According to r2SCAN+rVV10, the band of the Ge-O stretch of O bonded to Ge and Mo (mixed with the Mo-O stretch of O bonded to Ge and Mo; one mode per cell) at the reacting site after the step O-H* + MoO2Cl2 → O-MoO2Cl* + HCl on dimerized Ge(100)-(2×1) slab with one Ge–OH and one Ge–H bond per dimer (all Ge–OH on the same side of the row) (1.3 nm² cell) (remark: not checked against measurements; the product may have lower forms) has an infrared intensity (per cell, field normal to the surface) of 0.8 km/mol.